Computed values

RbLiWO4 (I-4) by HSE06 → computed E_gap 6.37 eV
ordered Li2S0.5Se0.5 (P4/mmm), (101) surface plane, 16.7 Å slab by HSE06 → computed E_gap 4.11 eV
SnGaPt4 (P4/mmm), (101) surface plane, 13.7 Å slab by HSE06 → computed E_gap 0.00 eV
InAu2IrSc4 (C2/m) by HISS+SOC → computed E_gap 0.00 eV